Calculated properties

With ωB97M-V//ωB97X-D3(BJ), we obtain for the gas-phase ion-pair formation e⁻ + Mg(CF3)2 → Mg(CF3)⁺ + CF3⁻ + e⁻ (remark: not checked against measurements) a thermochemical threshold energy at 0 K of 8.50 eV.
Calculations on an isolated slab with 6 metal-atom layers built from bulk ferroelectric Pca21 HfO2 in the (001) orientation (polar axis c, 1×2 cell, with 2 × (OH⁻ added on the positive face and H⁺ added on the negative face), doped with 1 N for O and 1 F for O per 52 Å² cell, dopants in the outermost cation layer at the polarization's positive face) with r2SCAN+rVV10 (remark: not checked against measurements; includes a lasting rearrangement of the host) yield a solution energy (taking up HF and NH3 and giving off H2O) of 0.695 eV per N.
Calculations on the aqueous conversion of [Co(C2H3O3)(H2O)4]⁺ (octahedral, quartet, ligand bound by 1 alcohol OH and 1 carboxyl O, protonated at coordinated alcohol O) to [Co(C2H3O3)(H2O)5]⁺ (octahedral, quartet, ligand bound by 1 carboxyl O, protonated at alcohol O) (balanced by liquid water; ligand, in any protonation state: glycolate) with LC-ωPBE-D3(BJ)/SMD//B3LYP-D4 with no outer waters (remark: not checked against measurements) yield a standard Gibbs energy change at 25 °C of 5.6 kJ/mol.
Calculations on atomic F on bare a-Al2O3 (adsorbate density 0.90 nm^-2) with r2SCAN+rVV10 (remark: one small patch, and a learned potential made the glass; a bond of the surface opens) yield a net Bader charge on the adsorbate of -0.91 e, a vacuum level shift on adsorption of -0.06 eV and a magnitude of the adsorbate's Hirshfeld spin moment of 0.00 μB.
With LAK, we obtain for Ba7Al13 [No. 164] (cell and coordinates from the r²SCAN meta-GGA) a mean Fermi velocity of 6.06 ×10⁵ m/s.
Calculations on a Ca_Si center in CaSi2 [No. 166] (6-fold site of 3m symmetry, lowest-energy relaxed geometry located) with RPBE + dilute-defect thermodynamics with r2SCAN vibrations (remark: not checked against measurements) yield a log10 of the equilibrium concentration per lattice site at 400 °C (stoichiometric crystal) of -25.9, a log10 of the equilibrium concentration per lattice site at 400 °C (0.2 at.% excess Ca) of -16.6 and a log10 of the equilibrium concentration per lattice site at 400 °C (0.2 at.% excess Si) of -30.6.
Calculations on interstitial Ti in amorphous WSi2 (starting positions at the largest voids, after relaxation, mean over sites) with PBEsol on r2SCAN geometries (remark: not checked against measurements; a learned potential made the glass) yield a solution energy (against bulk Ti) of -1.33 eV.
Calculations on the dissociation of adsorbed cyclo[CH(SiH2)CHCHCHCH] into adsorbed Cp and SiH2 on the Si-terminated TiSi(210) surface (lattice parameters b < c < a) with RPBE//rev-vdW-DF2 (remark: the saddle is mainly another motion than the bond's breaking) yield an activation barrier from the adsorbed reactant of 0.56 eV.
Calculations on a C_Al center in CuAu-ordered GaAlAs2 (ordered structure, atoms exchanged with the bulk elements) with rev-vdW-DF2 with HSE06 band edges (remark: not checked against measurements) yield a formation energy with Fermi level in mid gap of 4.58 eV and a most stable charge with Fermi level in mid gap of 1 e.
With DD-RSH-CAM, we obtain for Ti on B's site in zinc-blende BP [F-43m] a distance from the Ti atom to its nearest neighbour, P (charge +1) of 2.20 Å, a displacement of the Ti atom from the lattice site (charge +1) of 0.87 Å, a distance from the Ti atom to its nearest neighbour, P (charge 0) of 2.21 Å and a displacement of the Ti atom from the lattice site (charge 0) of 1.12 Å.
With CCSD(T)//ωB97X-D3(BJ), we obtain for the gas-phase dissociative ionization e⁻ + AsH2(OiPr) → AsH(OiPr) + H⁺ + 2 e⁻ (remark: not checked against measurements) a thermochemical threshold energy at 0 K of 16.54 eV.
With rev-vdW-DF2, we obtain for Mo(N(CH3)2)(NH2) adsorbed on Mo/N-terminated β-Mo2N(001) a net Bader charge on the adsorbate of -0.43 e, a work function change on adsorption (one adsorbate per 1.08 nm²) of -0.70 eV and a highest harmonic wavenumber of the adsorbate of 3402 cm-1.
With r2SCAN meta-GGA, we obtain for the substitutional Si-S pair (both on Cu sites) in Cu [No. 225] (108-site supercell, 3.09 Å apart, on lattice sites 2.53 Å apart, sharing no host neighbours) a change in the relaxation volume on pairing of 1.4 Å³, a largest displacement of a host atom of 0.13 Å, a Bader charge of Si of 0.11 e, a shortest Si-Cu distance of 2.40 Å, a displacement of Si off the lattice site of 0.17 Å and a Bader charge of S of -0.74 e.
With DFT-LDA, we obtain for orthorhombic Pca2₁ ZrO2 (biaxial strain -2% in the (001) film plane, domain-wall-free switching along the path that swaps polar and spacer layers) (remark: the same calculation in r2SCAN+rVV10 missed its lab check; real films switch at far lower fields) an intrinsic coercive field from the path's steepest slope (forward) of 11.0 MV/cm and an intrinsic coercive field from the path's steepest slope (backward) of 11.0 MV/cm.
Calculations on samarium-doped ZrO2, monoclinic P21/c polymorph, 18.8% cation-site substitution, 4.69% of O sites vacant as compensation (no applied stress, one SQS realization with cell contents Zr26Sm6O61) with HSE06 hybrid DFT yield a mean static permittivity (at fixed strain) of 19.2, a lowest principal static permittivity (at fixed strain) of 17.0, a middle principal static permittivity (at fixed strain) of 19.8 and a highest principal static permittivity (at fixed strain) of 20.9.
With rev-vdW-DF2, we obtain for atomic O on the Al-terminated θ-CuAl2(001) surface (1.4 O/nm², most stable site) a height of O above the clean surface's top atoms of 0.97 Å, a distance from O to the nearest Al of 1.84 Å and a Bader charge of O of -1.73 e.
With r2SCAN ΔSCF on r2SCAN+rVV10 geometries, we obtain for a surface Ru atom (bonded to 9 Ru, and to N of the adsorbate; 0.1 Å above the adsorbate-free surface's top heavy atom; one of 3 alike) beside adsorbed atomic N on bare Ru(0001) (coverage 0.99 per nm²) a core-level Ru 3d5/2 binding energy (from the Fermi level, calibrated to one measured line) of 279.97 eV, a core-level Ru 3d5/2 binding-energy shift (relative to the substrate's own line) of -0.02 eV, an initial-state part of the Ru 3d5/2 shift (relative to the substrate's own line) of 0.01 eV and a final-state (screening) part of the Ru 3d5/2 shift (relative to the substrate's own line) of -0.03 eV.
Calculations on MeNH2 adsorbed on Si(100)-(2×1), with one Cl on each dimer atom (non-dissociative adsorption, θ = 0.85 nm⁻²) with RPA@PBEsol//r2SCAN+rVV10 (remark: not checked against measurements) yield an adsorption energy (negative if bound) of -0.25 eV.
With r2SCAN-D4//ωB97X-D3(BJ), we obtain for the vapor-phase reaction of SiCl(CH3)3 with SiH3N(CH3)2 to form Si(CH3)3(N(CH3)2) and SiH3Cl (remark: not checked against measurements) an activation enthalpy at 298 K (from separated reactants, singlet path) of 113.9 kJ/mol.
Calculations on the gas-phase reaction e + AlH(OH)2 → OH⁺ + AlH(OH) + 2e with PBE0-D3(BJ)//ωB97X-D3(BJ) (remark: not checked against measurements) yield a thermochemical threshold energy at 0 K of 18.24 eV.
With HSE06 ΔSCF on r2SCAN geometries, we obtain for a Ga atom (neighbours O at 1.83, 1.85 and 1.86 Å; H at 1.70 Å; nearest metal Ga at 2.99 Å; 1.7 Å from the defect) at an O vacancy holding one H (charge +1; as H on metal; the missing O was bonded to 1 In and 2 Ga; nearest metals Ga at 1.7 Å, Ga at 1.9 Å, In at 2.2 Å, Ga at 3.4 Å and In at 3.4 Å) in amorphous In-Ga-Zn-O (In:Ga:Zn = 1:4:1) (remark: not checked against measurements; a learned potential made the glass; without the cell's charged background, about 0.2 eV higher per unit of positive charge) a core-level Ga 2p binding-energy shift (relative to its element's mean in the defect-free film) of 0.72 eV.
With HSE06 hybrid DFT, we obtain for a Nb_In center in zinc-blende InP (remark: less sure for a partly filled d or f shell; a charge may not be stable) a transition level above valence band (+2/+1) of 0.20 eV and a transition level below conduction band (+2/+1) of 1.22 eV.
With r2SCAN meta-GGA, we obtain for an In atom (neighbours O at 2.12, 2.15, 2.16 and 2.25 Å; H at 1.86 Å; nearest metal Zn at 2.97 Å; 1.86 Å from the defect) at an O vacancy holding one H (charge +1; as H on metal; the missing O was bonded to 2 In and 1 Zn; nearest metals In at 2.0 Å, In at 2.1 Å, Zn at 2.2 Å, Zn at 3.1 Å and Ga at 3.2 Å) in low-density a-InGaZnO4 (ρ = 5.24 g/cm³) (remark: such values missed their lab check, which had only other elements; a learned potential made the glass) a quadrupole coupling C_Q of ¹¹⁵In of 222 MHz and a field-gradient asymmetry η of 0.21.
Calculations on one Ti atom filling a single Al vacancy 4.4 Å beneath the Al/Ir-terminated (110) facet of IrAl with rev-vdW-DF2 yield a height of Ti above the clean surface's top atoms of -4.35 Å, a displacement of Ti from the lattice site of 0.05 Å, a distance from Ti to the nearest Ir of 2.55 Å, a distance from Ti to the nearest Al of 2.99 Å, a Bader charge of Ti of 1.46 e and a largest displacement of a host atom of 0.08 Å.
With HSE06-D3//r2SCAN+rVV10, we obtain for SiCl4 adsorbate on a clean GaSb(110) substrate (non-dissociative adsorption, θ = 0.63 nm⁻²) (remark: the same calculation in r2SCAN+rVV10 missed its lab check) an adsorption energy (negative if bound) of -0.65 eV.
With HSE06-D3(BJ)//r2SCAN+rVV10, we obtain for the reaction Mg(Me2amd)* + Cl* + H(Me2amd)(g) → Mg(Me2amd)2* + HCl(g) (Me2amd = N,N'-dimethylacetamidinate) at a top Mg atom (originally bonded to 5 Cl) on MgCl2 surface with (10-14) orientation (1.56 nm² slab cell) (remark: not checked against measurements) a reaction energy of the ligand's uptake of 0.53 eV.
Calculations on polar orthorhombic Hf0.5Zr0.5O2 (space group 29) with cation-site Yb at 6.25% and compensating O vacancies on 1.56% of the O sublattice (cell and ions relaxed to zero stress, single Hf15Zr15Yb2O63 SQS cell, single-domain state, 1 along the long axis, 3 along P measured from the fluorite phase) with r2SCAN meta-GGA (remark: not checked against measurements) yield a piezoelectric constant e33 of -1.20 C/m², a piezoelectric constant e31 of -1.50 C/m², a piezoelectric constant e32 of -1.51 C/m², a piezoelectric constant e15 of -0.23 C/m² and a piezoelectric constant e24 of 0.65 C/m².
Calculations on the conversion of adsorbed CHCHCHCHCHCC and adsorbed oxygen into adsorbed CCHCHCHCHCC and adsorbed OH on Mo(110) with rev-vdW-DF2 (remark: this method missed its lab check) yield an activation barrier from the separately adsorbed reactants of 1.52 eV.
Calculations on a W_Al center in wurtzite AlN (net charge: +1, number of unpaired electrons: 2) with r2SCAN meta-GGA yield a distance from W to N (the 3 nearest N) of 1.98 Å, a stretching force constant between W and N (the 3 nearest N) of 15.8 eV/Å², a distance from W to N (the 4th nearest N) of 2.07 Å and a stretching force constant between W and N (the 4th nearest N) of 9.8 eV/Å².
Calculations on vacancy-mediated In diffusion in NiAl [No. 221] (at an Al lattice site with a paired Al vacancy, rich limits bounded by the pure elements or by spontaneously forming vacancies, no competing compounds included) with PBEsol on r2SCAN geometries (remark: the same calculation in r2SCAN missed its lab check; an upper bound; diffusion in real samples may be far faster) yield an activation energy of diffusion with equilibrium vacancies (Ni-rich) of 2.68 eV and an activation energy of diffusion with equilibrium vacancies (Al-rich) of 3.80 eV.
With rev-vdW-DF2, we obtain for the dissociation of an adsorbed C6 chain into CCCC* and C2* on the Al-terminated Al3Ta(110) surface (chain-C6: a chain of bare carbon atoms) a C-C distance in the transition state (breaking bond) of 2.14 Å, a magnitude of the transition state's imaginary frequency (rigid slab) of 299 cm-1, a net Bader charge on the adsorbate in the transition state of -6.68 e and a zero-point correction to the forward barrier of -0.02 eV.
With ωB97M-V/SMD//B3LYP-D4, we obtain for Ge-H hydrolysis of GeH2(GeH3)-H by H2O (Ge cluster model, aqueous) (neat H₂O, direct path not via an adduct, 3 added explicit H₂O) (remark: this method missed its lab check; ωB97M-V's barriers for Ge and SiGe are far above those from measured etch rates) a gas-phase electronic part of the Gibbs energy barrier at 25 °C of 186.5 kJ/mol, a continuum solvation part of the Gibbs energy barrier at 25 °C of -35.1 kJ/mol, a zero-point part of the Gibbs energy barrier at 25 °C of -6.2 kJ/mol, a thermal enthalpy part of the Gibbs energy barrier at 25 °C of -2.8 kJ/mol and an entropic (-TΔS) part of the Gibbs energy barrier at 25 °C of 46.9 kJ/mol.